Simulation summary

PBE predicts that cubic VCo3N [Pm-3m] has an electronic density of states near the Fermi level (within about 0.4 eV) of 1.081 states/eV per atom, a spin polarisation of the electronic states near the Fermi level of 29.73 % and a largest local spin magnetic moment μ_spin of 1.254 Bohr magnetons.
PBE predicts that neutral Ti_Al (next to 7 Al and 5 Ti) in monoclinic TiAl3 [C2/m] (periodic cell with 24 atoms) has an electronic density of states near the Fermi level (within about 0.4 eV) of 0.680 states/eV per atom.
PBEsol predicts that a nanosheet of TaMoSeS3 has an electronic density of states near the Fermi level (within about 0.4 eV) of 0.542 states/eV per atom and an enthalpy of mixing from the two-dimensional end members TaMoSe4 and TaMoS4 of the same structure type of 7.367 meV per atom.
r2SCAN+D3(BJ) gives neutral V_Si (site 3 of 4) in monoclinic SnSi4C3Ge2 [Cm] (periodic cell with 30 atoms) an electronic density of states near the Fermi level (within about 0.4 eV) of 0.248 states/eV per atom.
PBE predicts that neutral V_Co (site 1 of 2) in orthorhombic Co2Si (periodic cell with 24 atoms) has an electronic density of states near the Fermi level (within about 0.4 eV) of 0.984 states/eV per atom, a spin polarisation of the electronic states near the Fermi level of -8.90 %, a net magnetic moment of the simulation cell (spin only) of 4.028 Bohr magnetons and a largest local spin magnetic moment μ_spin of 0.442 Bohr magnetons.
PBEsol gives cubic Hf3TiC4 [Pm-3m] an electronic density of states near the Fermi level (within about 0.4 eV) of 0.149 states/eV per atom.
LDA gives hexagonal Nb3VC2N2 [P-6m2] an electronic density of states near the Fermi level (within about 0.4 eV) of 0.470 states/eV per atom.
PBE gives rhombohedral LaPdCu4 [R3m] (remark: doubtful) an electronic density of states near the Fermi level (within about 0.4 eV) of 0.433 states/eV per atom.
r2SCAN+D3(BJ) predicts that NaBi [P4/mmm] has an electronic density of states near the Fermi level (within about 0.4 eV) of 0.346 states/eV per atom.
PBE+rVV10L predicts that monoclinic TiVO4 [Pc] has an electronic density of states near the Fermi level (within about 0.4 eV) of 0.364 states/eV per atom, a spin polarisation of the electronic states near the Fermi level of 86.82 % and a largest local spin magnetic moment μ_spin of 0.937 Bohr magnetons.
r2SCAN predicts that Bi_Si in orthorhombic Hf2CSi [Pmn21] (sublattice concentration 1/8) has an electronic density of states near the Fermi level (within about 0.4 eV) of 0.423 states/eV per atom.
PW91 gives Mo substituting for Ru in Ru2CoNiAl4 [R-3m] (1 in 8) an electronic density of states near the Fermi level (within about 0.4 eV) of 0.381 states/eV per atom.
GFN1-xTB (tight binding) predicts that Ga_Si (site 1 of 4) in rhombohedral Ge2Si2C [R3m] (Ga doping level: 25%) has an electronic density of states near the Fermi level (within about 0.4 eV) of 0.221 states/eV per atom.
WC predicts that S_P in WC-type MoP (S doping level: 25%) has an electronic density of states near the Fermi level (within about 0.4 eV) of 0.400 states/eV per atom.
revPBE gives neutral V_Ta in tetragonal Ta2Si [I4/mcm] (periodic cell with 24 atoms) an electronic density of states near the Fermi level (within about 0.4 eV) of 0.581 states/eV per atom.
LDA gives orthorhombic CoPd3Si8 [Pmmm] an electronic density of states near the Fermi level (within about 0.4 eV) of 0.267 states/eV per atom.
PBE gives Laves phase RbBi2 (remark: doubtful) an electronic density of states near the Fermi level (within about 0.4 eV) of 0.445 states/eV per atom.
PBEsol predicts that trigonal RuRh2 [P-3m1] has an electronic density of states near the Fermi level (within about 0.4 eV) of 1.085 states/eV per atom.
r2SCAN+D3(BJ) gives HfZrS2Te2 [Pm] an electronic density of states near the Fermi level (within about 0.4 eV) of 0.194 states/eV per atom.
PBEsol predicts that rhombohedral Co3Ge2S2 [R-3m] has an electronic density of states near the Fermi level (within about 0.4 eV) of 0.560 states/eV per atom, a spin polarisation of the electronic states near the Fermi level of 6.68 % and a largest local spin magnetic moment μ_spin of 0.143 Bohr magnetons.
PBE gives Zn_Li in rhombohedral AgLiTcCl6 [R3] (sublattice concentration 1/4) (remark: doubtful) an electronic density of states near the Fermi level (within about 0.4 eV) of 0.808 states/eV per atom.
PBEsol predicts that La_Th (8-fold site) in hexagonal Th5Bi3 [P63/mcm] (sublattice concentration 1/20) has an electronic density of states near the Fermi level (within about 0.4 eV) of 1.221 states/eV per atom.
r2SCAN+D3(BJ) gives neutral V_Nb in trigonal NbMoS2Se2 [P3m1] (periodic cell with 24 atoms) an electronic density of states near the Fermi level (within about 0.4 eV) of 0.235 states/eV per atom.
BLYP gives neutral V_Cu (16-fold site) in tetragonal LuCu5 [I-4m2] (biaxially strained by -2% in the (001) plane, cell of 24 atoms) an electronic density of states near the Fermi level (within about 0.4 eV) of 0.449 states/eV per atom.
LDA gives hexagonal Cu3Ge [P-6m2] (remark: doubtful) an electronic density of states near the Fermi level (within about 0.4 eV) of 0.272 states/eV per atom.
PBE predicts that a neutral S-on-W antisite in WVS3Se [P3m1] (24-atom cell) has an electronic density of states near the Fermi level (within about 0.4 eV) of 0.447 states/eV per atom, a spin polarisation of the electronic states near the Fermi level of -9.71 %, a net magnetic moment of the simulation cell (spin only) of 3.134 Bohr magnetons and a largest local spin magnetic moment μ_spin of 0.917 Bohr magnetons.
r2SCAN+SOC gives Sn_As (next to 6 Sc) in cubic ThSc3As4 [Pm-3m] (Sn doping level: 12.5%) an electronic density of states near the Fermi level (within about 0.4 eV) of 0.258 states/eV per atom.
PBE predicts that L12 LaSn3 [Pm-3m] has an electronic density of states near the Fermi level (within about 0.4 eV) of 0.502 states/eV per atom.
LDA predicts that neutral V_Si in cubic CoNi3Si8 [Pm-3m] (periodic cell with 24 atoms) has an electronic density of states near the Fermi level (within about 0.4 eV) of 0.267 states/eV per atom.
PBE predicts that F_O (6-fold site) in trigonal NaTi2O3 [P-3m1] (F doping level: 16.7%) has an electronic density of states near the Fermi level (within about 0.4 eV) of 0.618 states/eV per atom.
r2SCAN predicts that W substituting for Ti in TiTaRe2 [Fm-3m] (1 in 8) has an electronic density of states near the Fermi level (within about 0.4 eV) of 0.449 states/eV per atom.
LDA predicts that monoclinic Hf2S2SeTe [Pm] has an electronic density of states near the Fermi level (within about 0.4 eV) of 0.183 states/eV per atom.